{"formula": "surface reaction Mo(N(CH3)2)2(ads) → Mo(N(CH3)2)(ads) + N(CH3)2(ads) on Mo(111)", "xc": "optB88-vdW//rev-vdW-DF2", "remark": "the same calculation in rev-vdW-DF2 missed its lab check", "forward activation barrier from the adsorbed reactant [eV]": 0.46}
{"formula": "Ru(cyclo-CCHCHCHCH)(C2H5)(CO)2* → Ru(C2H5)(CO)2* + cyclo-CCHCHCHCH* on Ru(10-15)", "xc": "optB88-vdW//rev-vdW-DF2", "remark": "the same calculation in rev-vdW-DF2 missed its lab check", "forward activation barrier from the adsorbed reactant [eV]": 0.53}